crystal & space group & case & theory & remark & result \\
\hline
N2H4 adsorbed on Pt(111) & - & - & rev-vdW-DF2 & - & minimum adsorbate–surface N–Pt distance 2.11 angstrom; adsorbate N–H bond length 1.03 angstrom; d_N–N of the adsorbed species 1.44 angstrom \\
dissociation step c-CH(SiH$_{3}$)CHCHCHCH(ad) → c-C5H5(ad) + SiH$_{3}$(ad) on the Si-terminated (011) face of MnP-structured RhSi (axis convention b < a < c) & - & - & optB88-vdW//rev-vdW-DF2 & not checked against measurements; a pose with a barely broken bond is lower & Δ$_{r}$E for separately adsorbed species -0.38 eV \\
antipolar orthorhombic (Pbca) HfO$_{2}$ doped with 6.25 cat.% Si & - & clamped to the polar phase's (111) plane at +1% biaxial strain, in its own lowest orientation, one quasi-random Hf30Si2O64 cell & r2SCAN+rVV10 & not checked against measurements & energy relative to the polar orthorhombic Pca2_1 film 24.3 meV per formula unit \\
aq. reaction producing H$_{2}$O + GeH$_{3}$Cl from HCl + GeH$_{3}$(OH) & - & undissociated molecules at 1 mol/L in pure water, no explicit solvent & DLPNO-CCSD(T)/CBS//B3LYP-D4 plus ωB97M-V/SMD solvation & checked against only a few measurements & free energy of reaction ΔG$_{r}$ (T = 25 °C) -50.0 kJ mol⁻¹ \\
CaZn11 & I41/amd & r2SCAN structure & r2SCAN meta-GGA & - & average carrier speed at the Fermi level 8.73 ×10⁵ m/s \\
Sc-substituted wurtzite AlN (41.7% cation-site substitution) & - & stress-free, one quasi-random Al28Sc20N48 cell, uniform polarization reversal through the layered hexagonal structure & DFT-LDA & the same calculation in r2SCAN+rVV10 missed its lab check; probably an upper bound; real films switch at far lower fields & forward intrinsic coercive field (maximum-slope estimate from the switching path) 3.6 MV/cm; intrinsic coercive field for backward switching, from the steepest slope of the energy path 3.7 MV/cm \\
a free-standing (011) film of 8 cation layers cut from polar orthorhombic (Pca21) HfO2 & - & polar axis c, with 3 H2O taken up on each face per 37 Å² cell & r2SCAN+rVV10 & not checked against measurements; includes the effect of the field from its faces' net charge & excess normal force per unit width per face along the 5.22 Å cell edge (positive in tension) -1.61 N/m; excess in-plane normal force per unit width per face perpendicular to the 5.22 Å cell edge (positive in tension) -1.96 N/m; abs. excess shear stress (per face, along the 5.22 Å cell axis) 0.11 N/m \\
the gas-phase reaction TiCp2Cl2 + H2 → TiCpHCl2 + CpH & - & - & transition-state theory on ωB97M(2)//PBE0-D3(BJ) & not checked against measurements & log10 of the reaction frequency per molecule (s⁻¹) in 100 Pa of co-reactant at 200 °C -17.9; log10 of the reaction frequency per molecule (s⁻¹) in 100 Pa of co-reactant at 300 °C -14.1; log10 of the reaction frequency per molecule (s⁻¹) in 100 Pa of co-reactant at 400 °C -11.3 \\
zinc selenide & - & P interstitial & r2SCAN meta-GGA & the spin is unsure; a lower state may be missing & number of unpaired electrons in the +3 charge state 0.0; number of unpaired electrons in the +2 charge state 1; number of unpaired electrons in the +1 charge state 0.0; number of unpaired electrons in the 0 charge state 1; number of unpaired electrons in the -1 charge state 0.0; μ_P in the PAW sphere at defect charge state q = +2 0.22 μ_B \\
splitting of CHNC(CH$_{3}$)NC* into CH$_{3}$C(N)NC* + CH* on the mixed aluminum/cobalt-terminated CoAl(110) surface & - & - & harmonic transition-state theory on rev-vdW-DF2 & this method missed its lab check on barriers; the program warned about an electronic state & base-10 logarithm of the per-site reverse rate constant in s⁻¹ at 300 °C and unit coverages -1.3 \\
amorphous Si$_{3}$N$_{4}$, surface groups: 4.3 NH$_{2}$/nm² + 4.3 NH/nm² & - & reaction N-H* + MoO2Cl2 → N-MoO2Cl* + HCl at a full inhibitor layer of 1,2,4-triazole (bound by triazole + NH2* → C2H2N3* + NH3; 3.4 per nm²), less one molecule per cell,, 1.16 nm² cell & ωB97M-V//r2SCAN+rVV10 & not checked against measurements; its edge-sharing tetrahedra may be unusually reactive; one patch of a glass that a learned potential made; the slab has a lower form & TS energy relative to separated reactants 0.44 eV; activation barrier from the adsorbed state 2.02 eV; reaction energy with the products still adsorbed, referenced to the separated reactants 0.19 eV; E(separated products) − E(separated reactants) 0.48 eV \\
bixbyite indium oxide & - & substitutional P impurity at the In site, on the 24d site with 6 O neighbours at a mean 2.19 Å & DD-RSH-CAM & a further charge may be stable & most positive stable charge state 2 e; minimum stable charge q$_{min}$ 0.00 e \\
aqueous cleavage of the Si-O bond of Si(OH)2-O in the ring Si(OH)2O(SiH2O)2 (a cluster model of strained SiO2) by acid hydrolysis with H3O⁺ & - & 3 further explicit waters, etchant at 1 mol/L, associative path & ωB97M-V/SMD//B3LYP-D4 & this method missed its lab check; probably too high, as the hydronium must stay beside the bond & gas-phase electronic component of the free-energy barrier at 25 °C -20.7 kJ mol⁻¹; continuum solvation contribution to the Gibbs energy of activation at 25 °C 43.4 kJ mol⁻¹; ZPE part of the Gibbs barrier (25 °C) 12.9 kJ mol⁻¹; thermal enthalpy component of the free energy barrier at 25 °C -3.3 kJ mol⁻¹; entropic contribution (−TΔS‡) to the Gibbs free energy of activation at 25 °C 61.5 kJ mol⁻¹ \\
YCu$_{2}$Ge$_{2}$ & I4/mmm, #139 & r2SCAN structure & r2SCAN meta-GGA & - & ρ₀λ product along a (constant mean free path approximation) 18.4 ×10⁻¹⁶ Ω m²; ρλ along the c axis at constant λ 16.8 ×10⁻¹⁶ Ω m²; ratio λ/⟨σ⟩ of mean free path to direction-averaged conductivity (constant λ) 17.9 ×10⁻¹⁶ Ω m² \\
am-InGaZnO$_{4}$ & - & Zn atom (bonded to 4 O; 3.66 Å from the defect) at an O vacancy holding one H (charge -1; as H on metal; the missing O was bonded to 1 In, 1 Ga and 1 Zn; nearest metals Ga at 1.4 Å, In at 1.7 Å, Zn at 2.2 Å, Zn at 3.3 Å and In at 3.5 Å) & LAK on r2SCAN geometries & such values missed their lab check; a learned potential made the glass; metals trap two of the electrons, and in HSE06 such forms are almost never as stable as charge +1 & electric quadrupole interaction constant C_Q(⁶⁷Zn) -23.2 MHz \\
gas-phase dissociation In(allyl)3⁺ → In(allyl)2⁺ + allyl & - & - & ωB97M-V//ωB97X-D3(BJ) & not checked against measurements & dissociation energy at 0 K 0.87 eV \\